Simulation summary

Compound & Space group & Method & σ$_{abs}$/V for a small spherical nanoparticle in water at λ = 400–700 nm [μm²/μm³] & σ$_{abs}$/V for a small spherical nanoparticle in water at λ = 700–1350 nm [μm²/μm³] \\
\hline
Y$_{2}$Cu$_{2}$Ga$_{3}$ & C2/m, monoclinic & r²SCAN & 16 & 5.5 \\
WGeAs & C2/m, monoclinic & r²SCAN & 6.1 & 2.9 \\
Ca2LaGa4 & Immm & r²SCAN & 18 & 6.6 \\
Ca$_{2}$AgGa$_{2}$ & P4/mbm, tetragonal & r²SCAN & 32 & 4.4 \\
Mg$_{8}$Ag$_{6}$Zn & R$\bar{3}$, rhombohedral & r²SCAN & 21 & 3.5 \\
Y3Zn2In2 & C2/m & r²SCAN & 24 & 6.6 \\
Ta$_{2}$W$_{2}$Ru & I4/mmm, tetragonal & r²SCAN & 8.9 & 4.0 \\
RhPtGe$_{4}$ & C2/c, monoclinic & r²SCAN & 12 & 5.0 \\
RuPdAs & F$\bar{4}$3m, cubic & r²SCAN & 19 & 6.0 \\
Ba$_{3}$Ca$_{4}$Ag$_{4}$ & Immm, orthorhombic & r²SCAN & 49 & 6.2 \\
Zr$_{5}$InSn$_{3}$ & P6$_{3}$/mcm, hexagonal & r²SCAN & 14 & 5.2 \\
Nb$_{3}$Ru$_{3}$Ir$_{2}$ & Pmmm, orthorhombic & r²SCAN & 7.5 & 3.7 \\
La$_{4}$Ni$_{3}$Pt & Pmm2, orthorhombic & r²SCAN & 17 & 5.8 \\
Au$_{5}$Si$_{2}$Bi$_{2}$ & P$\bar{1}$, triclinic & r²SCAN & 14 & 3.7 \\
CaLaN & P3m1, trigonal & r2SCAN+rVV10 & 21 & 12 \\
Y$_{6}$Zn$_{2}$Ga & Immm, orthorhombic & r²SCAN & 23 & 5.4 \\